First-principles data

PET-OMat-S+D3(BJ) (machine-learned potential) run on ZrLi2SeO6 (R3) finished: wavenumber of the lowest-lying optical phonon at the Brillouin zone centre (negative if imaginary) = 165.2 1/cm
PET-OMAD-S (machine-learned potential) run on CuK2As (Cmcm), -0.75% biaxial strain in the (001) plane finished: wavenumber of the lowest-lying optical phonon at the Brillouin zone centre (negative if imaginary) = 52.33 1/cm
SevenNet-l3i5 (machine-learned potential) run on GaScO3 (R32), -1.2% biaxial strain in the (0001) plane finished: wavenumber of the lowest-lying optical phonon at the Brillouin zone centre (negative if imaginary) = 159.5 1/cm
GGA-PBE run on beta-tin Si (I41/amd) finished: wavenumber of the lowest-lying optical phonon at the Brillouin zone centre (negative if imaginary) = 133.5 1/cm
PET-OMAD-S+D3(BJ) (machine-learned potential) run on ZrHfS2Se2 (P-3m1), -1% biaxial strain in the (0001) plane finished: wavenumber of the lowest-lying optical phonon at the Brillouin zone centre (negative if imaginary) = 35.79 1/cm
rVV10 run on SnCaO2 (P4mm) finished: wavenumber of the lowest-lying optical phonon at the Brillouin zone centre (negative if imaginary) = 155.7 1/cm
MACE-MPA-0+D3(BJ) (machine-learned potential) run on Hf4SSe7 (Cm) finished: wavenumber of the lowest-lying optical phonon at the Brillouin zone centre (negative if imaginary) = 23.82 1/cm
PET-OMat-S (machine-learned potential) run on PbSiC2 (R3m) finished: wavenumber of the lowest-lying optical phonon at the Brillouin zone centre (negative if imaginary) = 141.9 1/cm
rigid-ion Morse (force field) run on SiO2 (P6422), +1.5% biaxial strain in the (0001) plane finished: wavenumber of the lowest-lying optical phonon at the Brillouin zone centre (negative if imaginary) = -52.73 1/cm
PBE+D3(BJ) run on SnTiSe4 (P2/m) finished: wavenumber of the lowest-lying optical phonon at the Brillouin zone centre (negative if imaginary) = 49.08 1/cm
revPBE run on GaAl3N4 (Pm-3m), at 4 GPa finished: wavenumber of the lowest-lying optical phonon at the Brillouin zone centre (negative if imaginary) = 221.7 1/cm
GGA-PBEsol run on WRuIrCo (Pmmm) finished: wavenumber of the lowest-lying optical phonon at the Brillouin zone centre (negative if imaginary) = 99.05 1/cm
MACE-MPA-0 (machine-learned potential) run on GaAlPSb (P3m1) finished: wavenumber of the lowest-lying optical phonon at the Brillouin zone centre (negative if imaginary) = 81.65 1/cm
optB88-vdW run on NbS2 (P-3m1) finished: wavenumber of the lowest-lying optical phonon at the Brillouin zone centre (negative if imaginary) = 208.0 1/cm
GGA-PBEsol run on ZnHgSeTe (R3m), on the lattice of CdZnSeTe finished: wavenumber of the lowest-lying optical phonon at the Brillouin zone centre (negative if imaginary) = 16.16 1/cm
r2SCAN meta-GGA run on Ga3AlN4 (P3m1), -2.25% uniaxial strain along [11-20], other dimensions held finished: wavenumber of the lowest-lying optical phonon at the Brillouin zone centre (negative if imaginary) = 108.7 1/cm
GGA-PBEsol run on rock-salt SrTe (Fm-3m), +3% biaxial strain in the (001) plane finished: wavenumber of the lowest-lying optical phonon at the Brillouin zone centre (negative if imaginary) = 94.70 1/cm, direction-averaged optical dielectric constant = 6.052
SevenNet-0 (machine-learned potential) run on Ga3InAs2Sb2 (Cmm2), -1% biaxial strain in the (001) plane finished: wavenumber of the lowest-lying optical phonon at the Brillouin zone centre (negative if imaginary) = 57.44 1/cm
GGA-PBEsol run on orthorhombic Ca2Si, -1% uniaxial strain along [010] finished: wavenumber of the lowest-lying optical phonon at the Brillouin zone centre (negative if imaginary) = 94.94 1/cm
PET-OMat-S (machine-learned potential) run on Sb2SeTe2, atomically thin sheet, -1.5% biaxial strain in its plane finished: wavenumber of the lowest-lying optical phonon at the Brillouin zone centre (negative if imaginary) = 46.79 1/cm
RPBE run on P, atomically thin sheet, +1.6% uniaxial strain along a shortest lattice vector finished: wavenumber of the lowest-lying optical phonon at the Brillouin zone centre (negative if imaginary) = 147.3 1/cm
Tersoff (force field) run on Ge3Si (R3m), -2.25% biaxial strain in the (0001) plane finished: wavenumber of the lowest-lying optical phonon at the Brillouin zone centre (negative if imaginary) = 125.0 1/cm
PET-OMAD-S (machine-learned potential) run on L12 NbCo3 (Pm-3m), -2% biaxial strain in the (001) plane finished: wavenumber of the lowest-lying optical phonon at the Brillouin zone centre (negative if imaginary) = 187.0 1/cm
GGA-PBE run on wurtzite CdSe (P63mc), -1% uniaxial strain along [0001] finished: wavenumber of the lowest-lying optical phonon at the Brillouin zone centre (negative if imaginary) = 35.31 1/cm
GGA-PBE run on WTe2, sheet finished: wavenumber of the lowest-lying optical phonon at the Brillouin zone centre (negative if imaginary) = 118.8 1/cm
vdW-DF2 run on Tl2SbBi (P4/mmm), at 6 GPa finished: wavenumber of the lowest-lying optical phonon at the Brillouin zone centre (negative if imaginary) = -43.35 1/cm
GGA-PBEsol run on NbSrO3 (Pm-3m), on the lattice of SrTiO3 finished: wavenumber of the lowest-lying optical phonon at the Brillouin zone centre (negative if imaginary) = 131.2 1/cm
GGA-PBE run on Al2BeP2S (P-6m2) finished: wavenumber of the lowest-lying optical phonon at the Brillouin zone centre (negative if imaginary) = -67.44 1/cm
SevenNet-0 (machine-learned potential) run on hcp Tl finished: wavenumber of the lowest-lying optical phonon at the Brillouin zone centre (negative if imaginary) = 10.21 1/cm
SevenNet-0+D3(BJ) (machine-learned potential) run on SnMgN2 (R3m) finished: wavenumber of the lowest-lying optical phonon at the Brillouin zone centre (negative if imaginary) = 130.5 1/cm
MACE-MPA-0 (machine-learned potential) run on InCu2YO4 (C2/m) finished: wavenumber of the lowest-lying optical phonon at the Brillouin zone centre (negative if imaginary) = 83.11 1/cm
PBEsol+D3 run on zinc blende InAs (F-43m), -3% biaxial strain in the (001) plane finished: wavenumber of the lowest-lying optical phonon at the Brillouin zone centre (negative if imaginary) = 223.1 1/cm